First-principles data

1. S3W [P6/mmm, hexagonal]: DFT (PBE) (remark: doubtful: it includes the strain energy of another functional's geometry) relative energy vs. the P4/nmm polymorph 40.79 meV atom⁻¹